DFT results

1. GeBiTe₃ in P3̄1m: rVV10 K0 26 GPa
2. RuCr₃V₂Mn₂ in Pmmm: PBEsol (remark: doubtful) K0 224 GPa
3. Ba2ZrSnO6 in Fm-3m: r2SCAN K0 162 GPa
4. Al₂Ag₂SeS₃ in C2: PET-OMat-S (machine-learned potential) K0 60 GPa
5. Hf₃CSb in Cmcm: PBEsol K0 155 GPa
6. Bi₈PdZnRh₂ in I4/mmm: PBEsol K0 82 GPa
7. AuPd₂Cr in P4/mmm: r2SCAN K0 156 GPa
8. BaRh2Zn in R3m: PBEsol K0 76 GPa
9. Cs2PdH6 in Fm-3m: r2SCAN K0 13 GPa
10. W₅Ta₄Ti in P4/mmm: PBEsol K0 251 GPa
11. Fe₄MnHf₅ in P4/mmm: PBEsol K0 184 GPa
12. K2Li4SbAs in Pmm2: PBEsol K0 19 GPa
13. AlRh₂Sc₃ in P4/mmm: PET-OMAD-S (machine-learned potential) K0 110 GPa
14. Ni₂Zr₂Sb in P4/mbm: PBEsol K0 149 GPa
15. Pb₃SrO₄ in Pm3̄m: SevenNet-0 (machine-learned potential) K0 78 GPa
16. In₂Ni₂Ca in P1̄: r2SCAN K0 71 GPa
17. In₅NiPd₆ in Immm: PBEsol K0 140 GPa
18. Ti7Sn4 in R-3m: PET-OMAD-S (machine-learned potential) K0 108 GPa
19. Cu₂YMg₂Ge₂ in R3̄m: PBEsol K0 79 GPa
20. HgCd₄S₂TeSe₂ in Cm: PET-OMAD-S (machine-learned potential) K0 51 GPa
21. Cr5MnRh6 in Cmmm: PBEsol (remark: not the ground state; doubtful) K0 207 GPa
22. SnPtLi in F4̄3m: PBEsol K0 89 GPa
23. TiVIn in I4mm: PBEsol K0 126 GPa
24. Pt₂V₃Ti₃ in R32: HSE03 K0 209 GPa